First-principles data

At the r2SCAN+rVV10 level, Na in place of Pb at the head-to-tail 90° domain wall on (101) in tetragonal PbTiO3 (charge -1, defect at (0, 0, 0) of the non-polar parent's cell, one defect per 89 Å² of wall) shows a distance from Na to its nearest bonded neighbour at the lowest-energy domain-wall site of 2.48 Å, a Bader atomic charge of Na in the minimum-energy configuration at the domain wall of 0.90 e, a distance from Na to its nearest bonded neighbour in the preferred domain of 2.48 Å and a q<sub>Bader</sub>(Na) in the preferred domain of 0.90 e.